DFT results

[ωB97M-V//ωB97X-D3(BJ)] gaseous RhOBr2, name: dibromooxorhodium: Rh 4d share of the extra electron's orbital in the relaxed anion = 45 %, Br 4p share of the extra electron's orbital in the relaxed anion = 32 %, O 2p share of the extra electron's orbital in the relaxed anion = 22 %, root-mean-square radius of the extra electron's orbital in the relaxed anion = 1.9 Å
[LAK on r2SCAN geometries] amorphous form of Ga2O3, O atom (bonded to 3 Ga at 1.84 to 2.01 Å), pristine, quenched model 4 (remark: such values missed their lab check; a learned potential made the glass): quadrupole coupling C_Q of ¹⁷O = 5.49 MHz